formula	space group	theory	result
Ta2Ru5SiB2	P4/mbm	r²SCAN	2p orbital population per B atom (occupied states) 2.4; DOS-weighted average of E − EF over occupied B 2p states -4.78 eV
La2ZnGa	P4/mmm	r²SCAN	5d orbital population per La atom (occupied states) 2.4; DOS-weighted average of E − EF over occupied La 5d states -1.63 eV; 4f orbital population per La atom (occupied states) 0.2; DOS-weighted average of E − EF over occupied La 4f states -0.89 eV; 3d orbital population per Zn atom (occupied states) 9.9; DOS-weighted average of E − EF over occupied Zn 3d states -7.17 eV
C₁₁H₆Li₂N₆O	#46	r²SCAN+rVV10	1s orbital population per H atom (occupied states) 0.6; occupied H 1s band center relative to the valence band maximum -5.24 eV
BaSrAm₂O₆	#11	r²SCAN	2p orbital population per O atom (occupied states) 4.9; occupied O 2p band center relative to the valence band maximum -3.04 eV
Ca₂PdCuSb₂	#187	r²SCAN	4d orbital population per Pd atom (occupied states) 9.5; DOS-weighted average of E − EF over occupied Pd 4d states -2.72 eV; 3d orbital population per Cu atom (occupied states) 9.8; DOS-weighted average of E − EF over occupied Cu 3d states -2.82 eV; 5s orbital population per Sb atom (occupied states) 1.7; DOS-weighted average of E − EF over occupied Sb 5s states -9.41 eV
Mg₆Ni₂In	#71	r²SCAN	3d orbital population per Ni atom (occupied states) 9.1; DOS-weighted average of E − EF over occupied Ni 3d states -1.65 eV; 5s orbital population per In atom (occupied states) 1.6; DOS-weighted average of E − EF over occupied In 5s states -6.01 eV; 5p orbital population per In atom (occupied states) 3.7; DOS-weighted average of E − EF over occupied In 5p states -2.68 eV
Nb₃VSn₂C₂	#156	r²SCAN	5p orbital population per Sn atom (occupied states) 2.7; DOS-weighted average of E − EF over occupied Sn 5p states -3.70 eV; 2p orbital population per C atom (occupied states) 3.2; DOS-weighted average of E − EF over occupied C 2p states -4.68 eV
Ba₆InGe₂	#71	r²SCAN	5p orbital population per Ba atom (occupied states) 6.0; DOS-weighted average of E − EF over occupied Ba 5p states -14.09 eV; 5s orbital population per In atom (occupied states) 1.7; DOS-weighted average of E − EF over occupied In 5s states -4.66 eV; 5p orbital population per In atom (occupied states) 3.3; DOS-weighted average of E − EF over occupied In 5p states -0.58 eV
Ca₂AcNbO₆	#7	r²SCAN	6d orbital population per Ac atom (occupied states) 1.1; occupied Ac 6d band center relative to the valence band maximum -2.18 eV; 5f orbital population per Ac atom (occupied states) 0.4; occupied Ac 5f band center relative to the valence band maximum -1.57 eV; 4d orbital population per Nb atom (occupied states) 2.5; occupied Nb 4d band center relative to the valence band maximum -3.14 eV
BaSr₆Ca	#12	r²SCAN	5p orbital population per Ba atom (occupied states) 6.0; DOS-weighted average of E − EF over occupied Ba 5p states -14.69 eV
Cr₂NiRh₆	#12	r²SCAN	3d orbital population per Cr atom (occupied states) 4.9; DOS-weighted average of E − EF over occupied Cr 3d states -2.36 eV; 3d orbital population per Ni atom (occupied states) 8.7; DOS-weighted average of E − EF over occupied Ni 3d states -2.14 eV; 4d orbital population per Rh atom (occupied states) 8.2; DOS-weighted average of E − EF over occupied Rh 4d states -3.03 eV
Ir₃Te₂Se₆	#148	r²SCAN	5d orbital population per Ir atom (occupied states) 7.8; DOS-weighted average of E − EF over occupied Ir 5d states -3.92 eV; 5s orbital population per Te atom (occupied states) 1.8; DOS-weighted average of E − EF over occupied Te 5s states -13.22 eV; 5p orbital population per Te atom (occupied states) 3.9; DOS-weighted average of E − EF over occupied Te 5p states -5.36 eV
CaCu₃P₂	#12	r²SCAN	3d orbital population per Cu atom (occupied states) 9.7; DOS-weighted average of E − EF over occupied Cu 3d states -3.64 eV; 3p orbital population per P atom (occupied states) 4.4; DOS-weighted average of E − EF over occupied P 3p states -4.35 eV
Ni₂Rh₃Pt	#12	r²SCAN	3d orbital population per Ni atom (occupied states) 8.7; DOS-weighted average of E − EF over occupied Ni 3d states -2.16 eV; 4d orbital population per Rh atom (occupied states) 8.2; DOS-weighted average of E − EF over occupied Rh 4d states -2.99 eV; 5d orbital population per Pt atom (occupied states) 8.9; DOS-weighted average of E − EF over occupied Pt 5d states -3.85 eV
LaYNi₂	#38	r²SCAN	5d orbital population per La atom (occupied states) 2.5; DOS-weighted average of E − EF over occupied La 5d states -2.07 eV; 4f orbital population per La atom (occupied states) 0.2; DOS-weighted average of E − EF over occupied La 4f states -1.52 eV; 4d orbital population per Y atom (occupied states) 2.0; DOS-weighted average of E − EF over occupied Y 4d states -1.92 eV
K(NH₃)₂I	#15	r²SCAN+rVV10	3p orbital population per K atom (occupied states) 6.0; occupied K 3p band center relative to the valence band maximum -12.23 eV; 2p orbital population per N atom (occupied states) 4.3; occupied N 2p band center relative to the valence band maximum -4.56 eV; 1s orbital population per H atom (occupied states) 0.5; occupied H 1s band center relative to the valence band maximum -6.34 eV